Computed values

- cristobalite (α) SiO2(101) holding 4.9 OCH3 per nm², one impact of a neutral 25 eV Ar atom, incident along the normal, on a line that passes 2.00 Å from H 1.9 Å above the top and 1.51 Å from H 0.6 Å above the top, slab at 0 K, at the moment of the greatest force on the projectile: RPBE on r²SCAN geometries (remark: not checked against measurements; one trajectory, not a mean) potential energy with respect to the substrate at rest and the projectile at infinite separation 13.27 eV
- monoclinic-phase HfO2(-111) without adsorbates, one impact of a neutral 25 eV Xe atom, normal incidence, impact line 0.80 Å from an O atom 1.2 Å below the top and 1.59 Å from a Hf atom 1.2 Å below the top, slab at 0 K, at peak force on the projectile: r²SCAN+rVV10 on r²SCAN geometries (remark: not checked against measurements; one trajectory, not a mean) potential energy with respect to the substrate at rest and the projectile at infinite separation 11.84 eV